{"formula": "ScSbSe2Te", "sg": "R3m", "xc": "MACE-MPA-0+D3(BJ) (machine-learned potential)", "VRH shear modulus G [GPa]": 22.79, "E_VRH [GPa]": 57.38, "second-order elastic constant C11 [GPa]": 72.31, "second-order elastic constant C12 [GPa]": 21.65, "second-order elastic constant C13 [GPa]": 27.33, "second-order elastic constant C33 [GPa]": 60.22}
{"formula": "Sb3AsP4", "sg": "P1", "xc": "PBE+D3(BJ)", "remark": "doubtful", "VRH shear modulus G [GPa]": 27.84, "E_VRH [GPa]": 66.19, "ν (Hill average)": 0.189}
{"formula": "ZrSnSe4", "sg": "Imma", "xc": "PET-MAD-S 1.6 (machine-learned potential)", "VRH shear modulus G [GPa]": 21.34, "E_VRH [GPa]": 53.66, "ν (Hill average)": 0.257, "longitudinal sound speed in the polycrystalline material [km s⁻¹]": 3.482, "speed of sound (shear waves, polycrystal) [km s⁻¹]": 1.991, "Debye temperature ΘD from the average sound velocity [K]": 219.5}
{"formula": "Cd2HgZn2SeS4", "sg": "Cm", "xc": "Stillinger-Weber (force field)", "VRH shear modulus G [GPa]": 34.02, "E_VRH [GPa]": 87.76, "largest normal-mode wavenumber at the simulation cell's Brillouin-zone center [cm-1]": 434.6, "energy of mixing ΔE_mix (reference states: Cd2HgZn2S5 and Cd2HgZn2Se5, both in space group Cm) [meV/atom]": 6.768}
{"formula": "Zr4PtPd3Si2Ge2", "sg": "Pm", "xc": "PET-OMat-S (machine-learned potential)", "VRH shear modulus G [GPa]": 77.33, "E_VRH [GPa]": 199.0, "largest normal-mode wavenumber at the simulation cell's Brillouin-zone center [cm-1]": 342.0, "energy of mixing ΔE_mix (reference states: Zr4PtPd3Si4 and Zr4PtPd3Ge4, both in space group Pm) [meV/atom]": -4.904}
{"formula": "InBP2", "sg": "R3m", "xc": "MACE-MPA-0 (machine-learned potential)", "VRH shear modulus G [GPa]": 22.46, "E_VRH [GPa]": 61.01, "second-order elastic constant C11 [GPa]": 84.29, "second-order elastic constant C12 [GPa]": 42.13, "second-order elastic constant C13 [GPa]": 76.14, "second-order elastic constant C33 [GPa]": 180.0}